CaIn2S4 (Imma); r²SCAN; crystallographic density Dx: 3.90 g/cm^3; energy above the convex hull of competing phases: 45 meV per atom; cohesive energy per atom: 3.87 eV/atom; vs measured: CaIn2S4 (spinel, Fd-3m): density = 4.198 g/cm³ (X-ray density)
Co2WB4 (No. 71); r²SCAN; crystallographic density Dx: 10.07 g/cm^3; cohesive energy per atom: 6.31 eV/atom; DOS at EF: 0.22 per eV per atom
PuMgO4 (No. 65); r²SCAN; crystallographic density Dx: 7.50 g/cm^3; energy above the convex hull of competing phases: 11 meV per atom; cohesive energy per atom: 5.49 eV/atom
Ti2LiO4 (No. 10); r2SCAN+U; crystallographic density Dx: 3.69 g/cm^3; energy above the convex hull of competing phases: 71 meV per atom
Pd4Ti3 (No. 63); r²SCAN; crystallographic density Dx: 8.75 g/cm^3; energy above the convex hull of competing phases: 5 meV per atom; cohesive energy per atom: 4.94 eV/atom; DOS at EF: 0.69 per eV per atom
ReV7Ca12O32 (No. 1); r²SCAN; crystallographic density Dx: 3.84 g/cm^3; energy above the convex hull of competing phases: 22 meV per atom; cohesive energy per atom: 6.00 eV/atom
RbSnO5As (No. 33); r²SCAN; crystallographic density Dx: 4.68 g/cm^3; energy above the convex hull of competing phases: -36 meV per atom; cohesive energy per atom: 4.41 eV/atom
Mo26Ge (No. 229), spin polarisation off; r²SCAN; crystallographic density Dx: 10.14 g/cm^3; cohesive energy per atom: 5.57 eV/atom; DOS at EF: 0.515 per eV per atom
Mo8Eu4SrCs3O32 (No. 22); r²SCAN; crystallographic density Dx: 5.19 g/cm^3; energy above the convex hull of competing phases: 5 meV per atom; cohesive energy per atom: 5.65 eV/atom; DOS at EF: 0.32 per eV per atom
ZnRu5V4 (No. 123); r²SCAN; crystallographic density Dx: 9.61 g/cm^3; energy above the convex hull of competing phases: 19 meV per atom; cohesive energy per atom: 5.51 eV/atom; DOS at EF: 0.73 per eV per atom
Sc10As3Te3 (No. 189); GGA-PBEsol; crystallographic density Dx: 5.41 g/cm^3; energy above the convex hull of competing phases: 47 meV per atom; DOS at EF: 0.67 per eV per atom
ZrGeTe4 (No. 36); vdW-DF3-opt2; crystallographic density Dx: 6.36 g/cm^3; energy above the convex hull of competing phases: -3 meV per atom
CrSi35C36 (No. 156); r²SCAN; crystallographic density Dx: 3.26 g/cm^3; energy above the convex hull of competing phases: 29 meV per atom; cohesive energy per atom: 6.39 eV/atom
V3ZrO9 (No. 9); r2SCAN+U; crystallographic density Dx: 3.58 g/cm^3; energy above the convex hull of competing phases: 90 meV per atom
W17TaZn18N36 (No. 187); r²SCAN; crystallographic density Dx: 11.67 g/cm^3; energy above the convex hull of competing phases: 43 meV per atom; cohesive energy per atom: 5.19 eV/atom; DOS at EF: 0.04 per eV per atom
CrHg7Cs8H8F48 (No. 8); r²SCAN; crystallographic density Dx: 4.86 g/cm^3; energy above the convex hull of competing phases: 9 meV per atom; cohesive energy per atom: 2.84 eV/atom; DOS at EF: 0.24 per eV per atom
Ti5HfN5 (No. 12); r²SCAN; crystallographic density Dx: 6.84 g/cm^3; energy above the convex hull of competing phases: 36 meV per atom; cohesive energy per atom: 6.69 eV/atom; DOS at EF: 0.50 per eV per atom
ScFeIr (Imma); r²SCAN; crystallographic density Dx: 10.36 g/cm^3; energy above the convex hull of competing phases: 76 meV per atom; cohesive energy per atom: 5.94 eV/atom; DOS at EF: 0.54 per eV per atom
Ti3Li5O8 (No. 5); r²SCAN; crystallographic density Dx: 3.58 g/cm^3; energy above the convex hull of competing phases: 12 meV per atom; cohesive energy per atom: 5.65 eV/atom
SnBe2GeP4 (No. 82); r²SCAN; crystallographic density Dx: 3.70 g/cm^3; energy above the convex hull of competing phases: 14 meV per atom; cohesive energy per atom: 3.84 eV/atom
half-Heusler SnPdZr; r²SCAN; crystallographic density Dx: 8.18 g/cm^3; energy above the convex hull of competing phases: -164 meV per atom; cohesive energy per atom: 5.21 eV/atom; vs measured: density = 8.32 g/cm³ (AgAsMg type, powder, X-ray density)
BiAl31N32 (P-43m); r²SCAN; crystallographic density Dx: 3.63 g/cm^3; energy above the convex hull of competing phases: 95 meV per atom; cohesive energy per atom: 5.66 eV/atom
boric oxide-I; r²SCAN; crystallographic density Dx: 2.53 g/cm^3; energy above the convex hull of competing phases: -1885 meV per atom; cohesive energy per atom: 6.69 eV/atom; vs measured: density = 2.56 g/cm³ (B2O3-I (hexagonal)), cohesive energy = 6.4718 eV per atom (hexagonal, 0 K)
Li2MgSi (P-43m); r2SCAN+rVV10; crystallographic density Dx: 1.73 g/cm^3; energy above the convex hull of competing phases: -23 meV per atom; cohesive energy per atom: 2.75 eV/atom